DFT results

According to TASK, As substituting for the C atom at a dangling-bond site (three Si back bonds) near the interface between SiO₂ and the polar faces of 4H-SiC (at a depth of 0.9 Å in 4H-SiC, measured from interface 2 between its C face (0001̄) and SiO₂) (remark: one site in one model; shallow levels aren't counted) has an equilibrium defect charge for any Fermi-level position in the band gap of 4H-SiC of 0.00 e.